DFT results

titanium oxyfluoride (TiOF₂) (#183), element: K by r2SCAN+U => calculated electronic band gap with the voids filled by K atoms 0.57 eV
NaCl3 (Cmcm) by r²SCAN => magnetization M 0.00 Bohr magnetons per atom
EuBiGeO6 (P312) by the free ion's multiplets => effective paramagnetic moment μ_eff of the isolated f-electron ion at 300 K 3.1 μB
ZnSn₂F₆ (#146) by HSE06+D3 => formation energy -2.27 eV/atom
LiYbAs (#194) by r²SCAN => density 7.16 g/cm^3, energy relative to competing phases 33 meV/atom, E_coh per atom 3.33 eV/atom, density of states at the Fermi level 0.25 per eV per atom
CaMn₂SbN (#63) by r²SCAN => density 5.17 g/cm^3, E_coh per atom 3.86 eV/atom
ZrSnN₂ (#160) by r²SCAN => calculated band gap 1.27 eV
Ag₂CuNbSe₄ (#23) by vdW-DF-cx => magnetization M 0.00 Bohr magnetons per atom